the Hg3S2Se(010) surface [No. 8] (6.3-Å-thick slab) was studied in PBE+D3, where its ionization potential equals 5.50 eV. Within GGA-PBEsol, neutral interstitial hydrogen in Zr2PdNiSn2 [No. 160] (24-atom supercell) is found to have a largest shift of a host atom of 0.089 Å. the LaNiBN(001) surface [No. 129] (22.4-Å-thick slab) was studied in RPBE (remark: doubtful: it includes the strain energy of another functional's geometry), where its surface energy equals 0.64 J/m². Within PET-MAD-S 1.6+D3(BJ) (machine-learned potential), the (10-10) surface of delafossite CuInO2 [R-3m] (5.8 Å film) is found to have a surface energy of 1.66 J/m².